DFT results

hybrid DFT (HSE06) predicts that Al on Y's site next to Ca on Y's site in cubic Y2O3 [Ia-3] (charge 0, spin 1/2, on the Y site with 6 O at a mean 2.28 Å and the Y site with 6 O at a mean 2.28 Å, about C1 symmetry, nucleus: Y with 6 O at 2.24 to 2.35 Å, 5.0 Å from the atom with the most spin) (remark: a lower, rearranged state exists; the isotropic part lacks core polarization) has a ⁸⁹Y principal hyperfine coupling constant (smallest in magnitude) of -0.10 MHz, a ⁸⁹Y hyperfine A-tensor eigenvalue of second-largest magnitude of -0.11 MHz and a ⁸⁹Y HFC principal value (largest in magnitude) of -1.34 MHz.